First-principles data

Within r2SCAN with half a core hole, an O atom (neighbours Zn at 2.02 Å (which has 5 O), Zn at 2.13 Å (5 O), In at 2.17 Å (5 O), In at 2.19 Å (5 O); 2.45 Å from the defect) at an O vacancy (charge 0; the missing O was bonded to 2 In and 3 Zn; nearest metals Zn at 2.0 Å, In at 2.0 Å, Zn at 2.1 Å, In at 2.2 Å and Zn at 2.5 Å) in amorphous InZnO_x (In/Zn = 1/2) (remark: such values missed their lab check; a learned potential made the glass; it may ionize in a larger cell) is found to have a shift of the onset of the O K-edge absorption (relative to the same atom without the defect) of -0.41 eV and a shift of the centroid of the O K-edge absorption (relative to the same atom without the defect) of -0.14 eV.
Within r2SCAN with a full core hole, an O atom (neighbours Ga at 1.91 Å (which has 5 O), In at 2.06 Å (6 O), In at 2.18 Å (6 O), In at 2.32 Å (6 O); 2.36 Å from the defect) at an O vacancy (charge +2; the missing O was bonded to 3 In and 1 Zn; nearest metals In at 2.3 Å, In at 2.3 Å, Zn at 2.5 Å, In at 2.5 Å and Ga at 3.4 Å) in amorphous In-Ga-Zn oxide (In:Ga:Zn = 3:2:1) (remark: such values missed their lab check; a learned potential made the glass; includes a lasting rearrangement of the glass) is found to have a shift of the onset of the O K-edge absorption (relative to the same atom without the defect) of -0.01 eV and a shift of the centroid of the O K-edge absorption (relative to the same atom without the defect) of -0.17 eV.